Simulation summary

r2SCAN run on MnFeAl2, (110) film, about 8 Å thick, with Ti for the outermost Al (remark: doubtful) finished: work function = 4.49 eV
r2SCAN+SOC run on LaYAgAl in P4mm finished: volume = 25.6 Å³/atom
r2SCAN+SOC run on TaSi2 (tantalum disilicide) in P3_212, trigonal, W dopant on a Si site, 1 in 18 finished: substitution energy = 2.48 eV
PBEsol+U run on Nd2Fe2O3Se2 in I4/mmm finished: net moment = 1.59 μB/atom